Task: estimate the DFT (PBE) result for the (010) surface of FeTeS in Pmn21 (14.6 Å film) (remark: doubtful).
Answer: workfunction 5.0 eV

Q: What does DFT-LDA give for a sheet of Janus PtSSe in P3m1 (4 layers) (remark: doubtful)?
A: The workfunction is 5.8 eV.